Simulation summary

Calculations on Sr2Pd2GeP (P-6m2) with r²SCAN+rVV10 yield a net magnetic moment μ of 0.0 μB per atom.
Calculations on Cs3NaO (P63/mmc) with DD-r²SCANH with spin-orbit coupling yield an excess of the smallest direct bandgap over the fundamental bandgap at the DD-r2SCANH level of 0.35 eV.
Measurements on BaS (Fm-3m) find a formation enthalpy of -110 kcal/mol (298 K). Calculations on BaS (P63/mmc) with r²SCAN yield a ΔEf of -2.4 eV atom⁻¹.
Calculations on CuGaSbI (R3m) with r²SCAN with spin-orbit coupling yield a bandgap computed using r2SCAN with SOC of 0.57 eV.
Calculations on defect chalcopyrite CdAl2Se4 with r²SCAN yield a static dielectric constant κ of 8.
With r²SCAN+rVV10, we obtain for TaO2(OH) (Ima2) a ρ of 6.33 g/cc, an energy above the lowest-energy combination of other phases of 40 meV atom⁻¹ and a cohesive energy (E_coh) of 6.32 eV atom⁻¹.
Calculations on LaNiC2 (Amm2) with r²SCAN yield a r2SCAN resistivity of a square wire of width 8 nm at 300 K of 72.1 μΩ cm.
With r²SCAN+rVV10, we obtain for NaLaSnI3Br3 (P3) a net magnetic moment μ of 0.0 μB per atom.